DFT results

crystal & symmetry & theory & remark & result \\
\hline
Sr₂PdPt₄In₃ & P-4m2, tetragonal & r2SCAN meta-GGA & - & shear elastic modulus 24.0 GPa; Young's modulus of elasticity 66.4 GPa; transverse contraction ratio 0.38; mass density 10.7 g/cm^3; hydrostatic bulk modulus 93.8 GPa; elastic anisotropy index Aᵁ 0.32 \\
La2HgS4 & C2/m & HSE06 hybrid DFT & - & calculated VBM–CBM gap 3.08 eV \\
Zr₃TaNi₂ & Fmm2, orthorhombic & r2SCAN meta-GGA & - & zz component of the Ta electric-field-gradient tensor in its principal axis system -11.5 ×10²¹ V/m²; η_Q(Ta) 0.57; Ta quadrupolar coupling magnitude 879 MHz; highest nuclear quadrupole resonance frequency of tantalum 182 MHz; zz component of the Ni electric-field-gradient tensor in its principal axis system -1.71 ×10²¹ V/m²; η_Q(Ni) 0.71 \\
Ag₅Au₆Bi & Immm, orthorhombic & r2SCAN meta-GGA & - & CIE L* 88; CIELAB a* -1; b* 11; metric chroma C*_ab 11 \\
MgV₃O₇ & Pnma, orthorhombic & r2SCAN+U & - & average partial charge on magnesium by Bader partitioning 1.79 e; average partial charge on vanadium by Bader partitioning 2.12 e; average partial charge on oxygen by Bader partitioning -1.16 e \\
MgV2O2(PO4)2 & P1 & r2SCAN+U & - & second-order elastic constant C24 13.0 GPa; second-order elastic constant C25 7.7 GPa; second-order elastic constant C26 -3.2 GPa; second-order elastic constant C34 1.4 GPa; second-order elastic constant C35 -1.9 GPa; second-order elastic constant C36 15.4 GPa \\
Ru₃Ir₅ & Cmmm, orthorhombic & r2SCAN meta-GGA & - & unscreened plasma frequency 9.23 eV; v_F,rms 7.20 ×10⁵ m/s; electrical resistivity times electron MFP 4.37 ×10⁻¹⁶ Ω m²; lowest Drude plasma frequency 9.11 eV; largest principal plasma frequency 9.38 eV; ρ_0λ along the best axis 4.25 ×10⁻¹⁶ Ω m² \\
Sc₂ZrAl & I4/mmm, tetragonal & r2SCAN meta-GGA & - & volume 21.4 Å³ per atom \\
ScCu₂Sn₂ & I4/mmm, tetragonal & r2SCAN meta-GGA & - & D(E_F) 0.27 per eV per atom \\
Ir₂Ga₂Si & P-3m1, trigonal & r2SCAN meta-GGA & - & zz component of the Ga electric-field-gradient tensor in its principal axis system -5.30 ×10²¹ V/m²; η_Q(Ga) 0.00; Ga quadrupolar coupling magnitude 21.9 MHz; highest nuclear quadrupole resonance frequency of gallium 11.0 MHz; zz component of the Si electric-field-gradient tensor in its principal axis system 5.01 ×10²¹ V/m²; η_Q(Si) 0.00 \\
KHgSb & P6₃/mmc, hexagonal & r2SCAN+rVV10 & - & average partial charge on potassium by Bader partitioning 0.79 e; average partial charge on mercury by Bader partitioning -0.30 e; average partial charge on antimony by Bader partitioning -0.49 e \\
Ni₆Ge₂P & P-62m, hexagonal & r2SCAN meta-GGA & - & imaginary part of the interband dielectric function at 3 eV 11; imaginary part of the interband dielectric function at 5 eV 8.0 \\
C₂₇H₂₀Br₂O₃ & P1, triclinic & r2SCAN+rVV10 & - & bulk modulus B_0 12 GPa \\
RhSn & P6/mmm, hexagonal & r2SCAN meta-GGA & - & volume-specific absorption cross-section σ_abs/V of a small sphere in H₂O (400–700 nm) 19 μm²/μm³; volume-specific absorption cross-section σ_abs/V of a small sphere in H₂O (700–1350 nm) 2.2 μm²/μm³ \\
La₆Ga₂N & C2/m, monoclinic & r2SCAN meta-GGA & - & shortest La–N bond length 2.49 angstrom; shortest La–Ga bond length 3.25 angstrom \\
Ca₂Pt₄InSi₃ & P-4m2, tetragonal & r2SCAN meta-GGA & - & width of the hyperbolic region 0.00 eV; interband ε_2 averaged over 800–2500 nm 44 \\
Ba₃Zn₂Al₄ & C2/m, monoclinic & r2SCAN meta-GGA & - & reflectance trough wavelength 660 nm; R at the reflectance dip 47 % \\
VMoN2 & P63/mmc & r2SCAN meta-GGA & - & net spin moment 0.00 μ_B/atom \\
La₂Co₂SnC & Immm, orthorhombic & r2SCAN meta-GGA & - & La 5d orbital occupancy per atom 2.1; barycentre of the filled part of the La 5d band referenced to the Fermi energy -2.44 eV; La 4f orbital occupancy per atom 0.2; barycentre of the filled part of the La 4f band referenced to the Fermi energy -1.82 eV; Co 3d orbital occupancy per atom 7.8; barycentre of the filled part of the Co 3d band referenced to the Fermi energy -2.14 eV \\
Zn₄In₂O₇ & P6₃/mmc, hexagonal & r2SCAN meta-GGA & - & bulk modulus divided by modulus of rigidity 3.15; longitudinal wave speed c_L 5.93 km s⁻¹; shear sound velocity 2.80 km s⁻¹; Debye-averaged speed of sound 3.15 km s⁻¹; θ_Debye 403 K; minimum lattice thermal conductivity κ_min 1.2 W/(m·K) \\
C₂₈H₃₂CdO₉ & C2, monoclinic & r2SCAN+rVV10 & - & energy above the convex hull 137 meV per atom; cohesion energy 4.88 eV atom⁻¹; mass density 1.65 g/cm^3 \\
WMo₃Se₈ & P-6m2, hexagonal & r2SCAN+rVV10 & - & average partial charge on tungsten by Bader partitioning 1.17 e; average partial charge on molybdenum by Bader partitioning 1.06 e; average partial charge on selenium by Bader partitioning -0.54 e \\
LaRhF6 & R-3 & r2SCAN meta-GGA & - & shortest Rh–F bond length 1.98 angstrom; shortest La–F bond length 2.35 angstrom \\
Ca₂Au₃GaAl₄ & P-4m2, tetragonal & r2SCAN meta-GGA & metallic, and in good metals electrons carry most of the heat & bulk modulus divided by modulus of rigidity 3.34; longitudinal wave speed c_L 4.09 km s⁻¹; shear sound velocity 1.89 km s⁻¹; Debye-averaged speed of sound 2.13 km s⁻¹; θ_Debye 234 K; minimum lattice thermal conductivity κ_min 0.60 W/(m·K) \\